DFT results

Compound & Symmetry & Case & Theory & Remark & Result \\
\hline
ScIn3GaN5 & R3m & neutral In vacancy (site 2 of 3), 30-atom cell, from the pure elements & LDA & doubtful: it includes the strain energy of another functional's geometry & energy of formation 6.78 eV \\
IrNi4Zn5 & P4/mmm & (110) surface, 4.1 Å film & PBEsol & - & mean distance to the closest neighbouring atom 2.458 Å; geometric slab thickness excluding atomic radii 2.745 Å; shortest interatomic distance 2.420 Å \\
rhombohedral LuTlPo$_2$(11-20) surface & R-3m, no. 166 & 6.6 Å film & WC & - & ionization potential 4.02 eV \\
ZrTiSe4 & P2/m & Bi substituting for Zr, 1 in 4 & r2SCAN+rVV10 & - & near-Fermi-level density of states (DOS, window half-width ≈ 0.4 eV) 0.272 states/eV per atom \\